Computed values

Within r²SCAN, Y$_2$In (space group P6$_3$/mmc, hexagonal) is found to have a compression modulus of 57 GPa.
NaAlH4 (space group Cmcm) was studied in PBE, where its compression modulus equals 9 GPa.
Within r²SCAN, MnRhIr$_2$Si$_2$ (space group Pmn2$_1$, orthorhombic) is found to have a compression modulus of 214 GPa.
LiTlCl$_2$ (space group Cmcm, orthorhombic) was studied in r²SCAN, where its compression modulus equals 24 GPa.
Within r²SCAN, Os$_2$TiAl (space group Fm$\bar{3}$m, cubic) is found to have a compression modulus of 261 GPa.
Within r²SCAN, ScFe$_2$Si$_2$ (space group Pbcm, orthorhombic) is found to have a compression modulus of 147 GPa.
Pu2O2S (space group P-3m1) was studied in r²SCAN, where its compression modulus equals 106 GPa.
BaPb$_2$IF$_5$ (space group P4/nmm, tetragonal) was studied in r2SCAN+rVV10, where its compression modulus equals 43 GPa.
Within r²SCAN, LiGd2N2 (space group P4/nmm) is found to have a compression modulus of 79 GPa.
Within r²SCAN, SrBi$_2$O$_6$ (space group P$\bar{3}$1m, trigonal) is found to have a compression modulus of 83 GPa.
Ba2NiF6 (space group I4/mmm) was studied in r2SCAN+U, where its compression modulus equals 69 GPa.
SrAs$_2$O$_6$ (space group P6$_3$/mcm, hexagonal) was studied in r²SCAN, where its compression modulus equals 125 GPa.